First-principles data

An Au-for-Mg substitution in In$_{9}$Mg$_{2}$Sr (P4/mmm) (1 in 8) was studied in DFT (r2SCAN), where its density of states N(E) averaged over approximately E$_{F}$ ± 0.4 eV equals 0.397 states/eV per atom.